Calculated properties

| Formula | System | Theory | Remark | E(+1/0) − E_V, with E_V of amorphous InGaZnO4 [eV] |
|---|---|---|---|---|
| an O vacancy near the interface of amorphous SiO2 on amorphous InGaZnO4 (model 2) | 3.2 Å into the amorphous InGaZnO4 from interface 1 | TASK | one site in one model; a metastable level in HSE06; the same calculation in HSE06 missed its lab check | 1.22 |
| a-Al2O3/a-InGaZnO4 interface with a nearby oxygen vacancy | 0.4 Å into the amorphous Al2O3 from interface 2 | HSE06 | one site in one model; a metastable level; this method missed its lab check | 2.49 |